Sc10Ga3Ge3 (P-62m) | r2SCAN meta-GGA | slope of ln(magnetic moment) vs. ln(volume) 0.56 | bulk modulus under hydrostatic loading 81.8 GPa